dried a-SiO2 with strained, exposed Si atoms and 1.4 free OH groups per nm², C atom (bonded to 2 H and 2 C) of intact adsorbed EtCOOH, 0.69 nm⁻² coverage by r2SCAN ΔSCF on r2SCAN+rVV10 geometries (remark: its lab check passed, but had no case like this; one small patch, and a learned potential made the glass; the surface is metastable, as it has a lower form; at best metastable, as a reacted form is lower) -> binding energy E_b of the carbon 1s level with respect to the vacuum level of the surface without adsorbates (calibrated to one measured line) 292.05 eV